Computed values

Ta7Mo (R-3m) | EAM (force field) (remark: without LO-TO splitting) | highest optical phonon frequency at Γ 181 1/cm
TiPo (P63/mmc) | r²SCAN+SOC (remark: doubtful: it includes the strain energy of another functional's geometry) | E_form -0.11 eV atom⁻¹
ZrTiMn4, (10-10) film, about 12 Å thick, with Co for the outermost Mn | r2SCAN (remark: doubtful) | work function φ 3.72 eV
Ga3AlP2As2 (Cmm2), neutral P antisite on the Ga site (site 2 of 2), 32-atom cell, from the pure elements | r2SCAN | E_f 2.97 eV
(100)-oriented Ag4Al3 surface (Immm), 7.6 Å film | MACE-MPA-0 (machine-learned potential) | surface energy per unit area 0.88 J m⁻²
VPd2Zn (P4/mmm) | r2SCAN | a 2.745 Å | unit cell dimension c 7.379 Å | density 9.828 g cm⁻³ | average nearest-neighbor distance ⟨dNN⟩ 2.672 Å | shortest interatomic contact 2.667 Å
In3Al2N3As2 (Cm) | PBEsol | average DOS within approximately ±0.4 eV of the Fermi level 0.073 states/eV per atom
LaYSc2O6 (Pmn21), neutral O vacancy (site 4 of 4), 40-atom cell, from the pure elements | SevenNet-l3i5+D3(BJ) (machine-learned potential) | E_f 7.50 eV
(110)-oriented Ag2CdSiS2Se2 surface (Fmm2), 11.3 Å film | HSE06 | computed smallest direct gap 1.942 eV
HfNb2Mo8 (C2/m), Pb substituting for Nb, 25% Pb | r²SCAN+SOC | average DOS within approximately ±0.4 eV of the Fermi level 0.620 states/eV per atom
HgZn3Se4 (P3m1), Ag on the Hg site, 1 in 4 | r2SCAN (remark: doubtful: the moment doesn't fit the electron count, so bands are partly filled on this k-mesh) | total magnetic moment per cell 0.556 μB | largest single-site spin moment (m_max) 0.095 μB
Hg2SnSiAs4 (I-4) | MACE-MPA-0+D3(BJ) (machine-learned potential) | mean atomic volume 26.1 Å³ per atom
La2Pt4CuSi3 (C222), neutral La vacancy, 40-atom cell | N12-SX | average DOS within approximately ±0.4 eV of the Fermi level 0.406 states/eV per atom
Hf2SnSe6, vanadium on the Sn site in a sheet, 1 in 4 | PBEsol (remark: doubtful: the moment doesn't fit the electron count, so bands are partly filled on this k-mesh) | total magnetic moment per cell 1.123 μB | largest single-site spin moment (m_max) 1.221 μB
(10-10)-oriented CaHgSn surface (P6_3mc), 4.2 Å film | PBEsol | average DOS within approximately ±0.2 eV of the Fermi level 0.538 states/eV per atom
Mg4SnSiO8 (C2/m), neutral native O interstitial, 28-atom cell, from the pure elements | HSE06 | E_f 1.68 eV